DFT results

Cs$_{4}$TeHI (100) surface (I4mm), film thickness 8.5 Å
functional: r²SCAN
CBM depth below vacuum: 1.49 eV

In4S3Se3 (C2), (100) surface, 9.8 Å film
functional: r²SCAN
CBM depth below vacuum: 4.97 eV

AsP (P2/m), freestanding sheet, 2L
functional: HSE06+D3(BJ)
remark: doubtful: this k-mesh is coarse for a metal
CBM depth below vacuum: 4.08 eV

PbSnSe2 (P4/nmm), (101) surface, 8.0 Å film
functional: HSE03
CBM depth below vacuum: 3.40 eV

ordered GaTe$_{0.5}$S$_{0.5}$ (P6$_{3}$mc), freestanding sheet, layer number N = 1
functional: SCAN+rVV10
remark: doubtful
CBM depth below vacuum: 3.73 eV

MgZrNi$_{2}$Bi$_{2}$ (110) surface (I-42d), film thickness 4.4 Å
functional: r²SCAN
CBM depth below vacuum: 3.57 eV

Cs$_{2}$Al$_{2}$P$_{2}$S (010) surface (C2/m), film thickness 4.0 Å
functional: WC
CBM depth below vacuum: 1.66 eV

titanium(IV) oxide-II (110) surface (Pbcn), film thickness 10.5 Å
functional: PBEsol
CBM depth below vacuum: 4.69 eV
experiment: TiO2 (phase not stated): electron affinity = 4.8 eV (single crystal, (110) face, derived from measured work function minus bulk Fermi level depth, UPS and conductivity)